Computed values

Q: What does RPA@r2SCAN give for hexagonal Ta4ZnPbC2 [No. 187]?
A: The formation enthalpy is -0.32 eV per atom.

Q: What does PBEsol give for tetragonal Pb2HFBr2 [No. 115] (remark: doubtful: it relaxed to a cell whose proportions differ from the given one's by over 8%)?
A: The formation enthalpy is -1.04 eV per atom.

Task: estimate the HSE06 result for orthorhombic TiNbCo5Al [No. 25].
Answer: theoretical band gap Eg 0.00 eV

Q: What does r²SCAN give for tetragonal MnNi4 [No. 87]?
A: The theoretical band gap Eg is 0.00 eV.

Task: estimate the HSE06 result for cubic Sc2GeO4 [No. 227] (at 4 GPa).
Answer: theoretical smallest valence-to-conduction band gap at the same k-point 3.501 eV

Task: estimate the WC result for rhombohedral LaScP2 [No. 166].
Answer: theoretical band gap Eg 0.00 eV

Q: What does HISS give for rhombohedral Sr2AsF [No. 166]?
A: The theoretical band gap Eg is 2.08 eV.

Q: What does rev-vdW-DF2 give for trigonal In2GaSe2S [No. 156] (at 1.5 GPa)?
A: The mean atomic volume is 25.8 A^3/atom.

Q: What does rev-vdW-DF2 give for rhombohedral Sb2Se2Te [No. 160] (under +1.2% shear between [11-20] and [0001])?
A: The strain energy per atom is 0.338 meV/atom and the shear stress is 0.314 GPa.

Task: estimate the GFN1-xTB (tight binding) result for Sn6Ge5Si5 [P3m1].
Answer: polycrystalline shear modulus in the Voigt-Reuss-Hill approximation 22.59 GPa, Hill Young's modulus EH 60.41 GPa, single-crystal elastic constant C11 88.53 GPa, single-crystal elastic constant C12 49.50 GPa, single-crystal elastic constant C13 40.88 GPa and single-crystal elastic constant C33 119.3 GPa

Q: What does PBEsol give for MgCd2Hg2Te5 [Imm2] (+1.5% biaxial strain in the (001) plane)?
A: The mean atomic volume is 34.5 A^3/atom.

Q: What does r²SCAN give for monoclinic Ge6Si5C5 [No. 8]?
A: The average DOS within approximately ±0.4 eV of the Fermi level is 0.216 states/eV per atom.